With DFT (r2SCAN), we obtain for cubic HgHf (space group #221) a cell volume per atom of 20.8 Å^3/atom.